First-principles data

compound, space group, method, ion-clamped dielectric constant (r²SCAN)
AgCsLa2Se4, "Cmcm, No. 63", r2SCAN, 5.97